Simulation summary

compound  case  method  result
the reactant complex of the gas-phase ligand exchange Ni(acac)2 + Al(CH3)2Cl → Ni(acac)Cl + Al(acac)(CH3)2  triplet; acac: acetylacetonate  ωB97X-D3(BJ)  r_Ni–C (extra reactant–reactant bond) 2.40 Å; Mayer bond order for the additional inter-reactant Ni-C bond 0.28; net Hirshfeld charge on the first reactant moiety 0.23 e; summed atomic spin populations Σρ_spin of the reactant 1 fragment 1.95
gas-phase protolysis Ni(CH2CHCH2)Cp + HN(CH3)2 → Ni(N(CH3)2)Cp + CH3CHCH2  -  ωB97X-D3(BJ)  first reactant's reacting Ni–C bond length 1.94 Å; BO_Mayer(Ni–C) of the reacting bond in reactant 1 1.96; q_Hirshfeld(Ni) in the first reactant 0.10 e; length of the hydrogen–nitrogen bond that reacts in the second reactant 1.01 Å; H-N Mayer BO (reacting bond, reactant 2) 0.98